DFT results

Formula & Space group & System & Theory & Remark & Result \\
\hline
SiGe3O8 & P-4 & - & LDA & - & lowest optical phonon at the zone centre (negative if imaginary) 43.62 cm⁻¹ \\
ordered Cs2Te0.5Se0.5 & #123 & - & HISS+SOC & - & lowest optical phonon at the zone centre (negative if imaginary) 35.97 cm⁻¹ \\
C2MgN2S2 & #14 & - & rVV10 & - & lowest optical phonon at the zone centre (negative if imaginary) -27.22 cm⁻¹ \\
AgInPdSc & #119 & in the unit cell of ScIrPdIn & MACE-MPA-0 (machine-learned potential) & - & lowest optical phonon at the zone centre (negative if imaginary) 107.3 cm⁻¹ \\
Al2As3In3P2 & #160 & in the unit cell of In3Ga2P2As3 & MACE-MPA-0 (machine-learned potential) & - & lowest optical phonon at the zone centre (negative if imaginary) 36.15 cm⁻¹ \\
Pd2RhSn & #123 & in the unit cell of RhNi2Sn & r²SCAN & - & lowest optical phonon at the zone centre (negative if imaginary) 165.4 cm⁻¹ \\
Sn4SSeTe2 & Pm & - & rVV10 & - & lowest optical phonon at the zone centre (negative if imaginary) 21.83 cm⁻¹ \\
CuMgO2 & #67 & - & HSE06 & - & lowest optical phonon at the zone centre (negative if imaginary) -181.4 cm⁻¹ \\
Sn2YZn & #129 & ε_biax = -1% in the (001) plane & r²SCAN & - & lowest optical phonon at the zone centre (negative if imaginary) 52.29 cm⁻¹ \\
AlPSSi & #156 & - & HSE06+D3 & - & lowest optical phonon at the zone centre (negative if imaginary) 97.60 cm⁻¹ \\
Ba2CdH6 & #225 & - & r2SCAN+D3(BJ) & - & lowest optical phonon at the zone centre (negative if imaginary) 96.59 cm⁻¹; mean electronic relative permittivity 5.080; long-wavelength refractive index (mean over directions) 2.254; birefringence (extraordinary less ordinary index) 0.000 \\
RbBrF2 & R-3m & -1.5% biaxial strain in the (0001) plane & PBEsol & - & lowest optical phonon at the zone centre (negative if imaginary) 69.24 cm⁻¹; mean electronic relative permittivity 2.190; long-wavelength refractive index (mean over directions) 1.480; birefringence (extraordinary less ordinary index) 0.202 \\
Ag2SiSrTe4 & #23 & - & optB88-vdW & - & lowest optical phonon at the zone centre (negative if imaginary) 20.45 cm⁻¹ \\
FeNi3S4 & #215 & - & MACE-MPA-0 (machine-learned potential) & - & lowest optical phonon at the zone centre (negative if imaginary) 79.64 cm⁻¹ \\
Sb4AlNAs4 & I-4 & +1% uniaxial strain along [110] & PET-OMAD-S (machine-learned potential) & doubtful: the cells may differ in a second way, such as a distortion that only some of them made, so their differences needn't come from the stated change & lowest optical phonon at the zone centre (negative if imaginary) 52.23 cm⁻¹ \\
BeCu2SiTe4 & #121 & - & HSE06 & - & lowest optical phonon at the zone centre (negative if imaginary) 68.99 cm⁻¹ \\